amorphous ternary oxide containing indium and zinc in a mole ratio of 2 to 1, In atom (bonded to 6 O; to 5 O without the defect; 2.79 Å from the defect) at interstitial H (charge -1; as a hydroxyl; nearest metals In at 2.5 Å, In at 2.8 Å, In at 2.8 Å, In at 3.1 Å and In at 3.4 Å)
functional: LAK on r2SCAN geometries
remark: such values missed their lab check, which had only other elements; a learned potential made the glass; metals trap two of the electrons, and in HSE06 such forms are almost never as stable as charge +1; includes a lasting rearrangement of the glass
QCC C_Q for In-115: 180 MHz

S substituting for Co at the coincidence interface of CoAl(110) with Si-terminated 3C-SiC(111), one solute atom per 0.90 nm², matched at 8:11 surface cells, rotated by 12.4°, SiC strained by 3.1% and -3.3%
functional: r²SCAN
remark: not checked against measurements; an idealized interface, with no sites tried inside the SiC; the host has moments that may be an artifact; the interface was relaxed in a higher electronic state
impurity segregation energy at the most favourable site with respect to a substitutional lattice site in bulk CoAl (negative = exothermic): -3.18 eV

gaseous ReMe, name: methylrhenium
functional: ωB97M-V//ωB97X-D3(BJ)
energy change of the cation on relaxation from the neutral geometry: 0.00 eV
negative-ion energy change on relaxing from the neutral's geometry: -0.11 eV

EtSH adsorbed on bare bixbyite In2O3(111), molecular adsorbate, areal density 0.56 nm⁻²
functional: HSE06-D3//r2SCAN+rVV10
remark: not checked against measurements; at best metastable, as a reacted form is lower in r2SCAN+rVV10
adsorbate binding energy Eb (more negative = stronger binding): -1.07 eV

clean ruthenium (0001) surface, inhibitor layer of 3-hexyne (bound by hexyne → C6H9* + ½ H2), lateral cell area: 1.57 nm²
functional: RPBE//r2SCAN+rVV10
remark: r2SCAN+rVV10 missed its lab check on layers' densities and losses
reaction energy per additional molecule on increasing the coverage from 0 to 0.6 nm⁻²: -1.29 eV
reaction energy per additional molecule on increasing the coverage from 0.6 to 1.3 nm⁻²: -1.12 eV
reaction energy per additional molecule on increasing the coverage from 1.3 to 1.9 nm⁻²: -0.93 eV
reaction energy per additional molecule on increasing the coverage from 1.9 to 2.5 nm⁻²: -0.51 eV
reaction energy per additional molecule on increasing the coverage from 2.5 to 3.2 nm⁻²: 1.32 eV
reaction energy per additional molecule on increasing the coverage from 3.2 to 3.8 nm⁻²: 2.35 eV

amorphous In-Ga-Zn oxide (In:Ga:Zn = 1:3:2), Zn atom (bonded to 4 O; 3.90 Å from the defect) at an O vacancy holding one H (charge +1; as H on metal; the missing O was bonded to 1 In and 2 Ga; nearest metals Ga at 1.9 Å, Ga at 1.9 Å, In at 2.7 Å, Zn at 3.4 Å and In at 3.5 Å)
functional: r²SCAN
remark: not checked against measurements; a learned potential made the glass; without the cell's charged background, about 0.2 eV higher per unit of positive charge; with the core hole its sign may differ
initial-state Zn 1s binding energy relative to the average for zinc in the defect-free film: 0.65 eV
Zn 1s binding energy shift without final-state effects, relative to the same atom in the absence of the defect: 0.10 eV

In-Ga-Zn oxide (amorphous, 1:4:1 metal atomic ratio), O atom (bonded to 2 Ga and 1 Zn; 3.78 Å from the defect) at an O vacancy (charge +2; the missing O was bonded to 1 In and 2 Ga; nearest metals Ga at 2.1 Å, Ga at 2.3 Å, Ga at 2.5 Å, In at 2.9 Å and Ga at 2.9 Å)
functional: HSE06 on r2SCAN geometries
remark: such values missed their lab check; a learned potential made the glass
¹⁷O C_Q: -5.82 MHz

adsorbed CNH on Rh(111)
functional: rev-vdW-DF2
remark: this method missed its lab check
formation energy E_f with respect to gaseous CH₄, NH₃ and H₂: 1.48 eV

Hf₀.₅Zr₀.₅O₂:Mg (Pca2₁, 6.25% cation-site substitution, 3.12% of O sites vacant for charge balance), fully relaxed, one Hf₁₅Zr₁₅Mg₂O₆₂ SQS, lowest unconstrained polarization switching pathway found for 32 f.u.
functional: LDA
remark: not checked against measurements
ferroelectric switching barrier: 20.7 meV per formula unit

gas-phase dissociation InMe2(NEtMe) → InMe(NEtMe) + CH3
functional: B2GP-PLYP-D3(BJ)//ωB97X-D3(BJ)
remark: not checked against measurements
bond dissociation energy at 0 K: 2.64 eV

GaN, layered hexagonal, buckling suppressed by constraint, Sc dopant on 66.7% of cation sites, stress-free, Sc₃₂Ga₁₆N₄₈ SQS supercell, one configuration
functional: r2SCAN+rVV10
Q_Bader(Sc), mean: 1.89 e
Q_Bader(Ga), mean: 1.64 e
Q_Bader(N), mean: -1.81 e

amorphous SiO2, reaction Si-O + H2O → Si-OH + H-O of one molecule with one Si-O bond, at one 1.62 Å bond picked as typical, with the attacked Si bonded to 4 O, and the leaving O to 2 Si at an angle of 128° to the bond, before the molecule comes
functional: r2SCAN+rVV10
remark: a learned potential made the glass
net Bader charge of the silicon atom under attack: 3.27 e
net Bader charge on the departing O: -1.63 e

bilayer of α-In2Se3-type Ga2S3 (fourfold side down) in AbBcA BcCaB stacking, registry given bottom first, anions in caps
functional: rev-vdW-DF2
remark: not checked against measurements; sensitive to the choice of valence shells
interlayer distance between facing atomic planes: 3.064 Å

fluorite-type cobalt disilicide (space group Fm-3m), (001) single crystal, transport along [110], fully diffuse surface scattering (p = 0)
functional: r2SCAN + a Boltzmann size-effect model
remark: not checked against measurements; its bulk resistivity comes from a calculation that missed its lab check
line resistivity at 295 K (5 nm CD, aspect ratio 1): 28.4 μΩ-cm
line resistivity at 295 K (10 nm CD, aspect ratio 1): 18.2 μΩ-cm
line resistivity at 295 K (20 nm CD, aspect ratio 1): 13.2 μΩ-cm

amorphous Si₃N₄ surface with 4.3 NH₂ nm⁻² and 4.3 NH nm⁻², reaction Mo(MeCp)(CO)2(NO) → Mo(MeCp)(CO)(NO)* + CO (Mo(MeCp)(CO)2(NO) = dicarbonyl(methylcyclopentadienyl)(nitrosyl)molybdenum) at a full inhibitor layer of acetic acid (bound by AcOH + NH2* → C2H3O2* + NH3; 4.3 per nm²), surface cell area 1.16 nm², p = 10 Pa
functional: transition-state theory on rev-vdW-DF2//r2SCAN+rVV10
remark: not checked against measurements; an unconfirmed saddle; its edge-sharing tetrahedra may be unusually reactive; one patch of a glass that a learned potential made; the slab has a lower form; with estimated vibrations
log10(r_net / s⁻¹) per site at 150 °C, competing reactions neglected: -26.4
log10(r_net / s⁻¹) per site at 250 °C, competing reactions neglected: -21.7
log10(r_net / s⁻¹) per site at 350 °C, competing reactions neglected: -18.5

Ag adatom on freestanding pristine h-BN monolayer, biaxially stretched by 2%
functional: rev-vdW-DF2 on r2SCAN+rVV10 geometries
remark: not checked against measurements
through-plane migration barrier across the sheet from the landing site: 8.57 eV